First-principles data

| crystal | space group | system | method | total spin moment per cell [μB] | maximum site-projected spin moment [μB] |
|---|---|---|---|---|---|
| NaYP₂S₆ | No. 2 | neutral Y-site vacancy (V_Y), 40-atom cell | r²SCAN+rVV10 | 1 | 0.180 |